First-principles data

hexagonal Au5Cu [P-62m, #189] by r2SCAN => volume per atom 16.7 Å³ per atom
tetragonal Ta3Nb2Au [P4/mmm, #123], (110) face, 9.4 Å thick by PBEsol => N(E) within ~0.2 eV of E_F 1.143 states/eV per atom
rhombohedral Rh3S8 [R-3, #148], neutral S_i center, supercell size: 33 atoms, chemical potential limit: Rh-rich by PET-OMat-S (machine-learned potential) => defect formation enthalpy ΔH_f 3.73 eV
tetragonal SrPt4Ga2 [P42/mnm, #136], (001) face, 10.0 Å thick by r²SCAN+SOC => WF 4.18 eV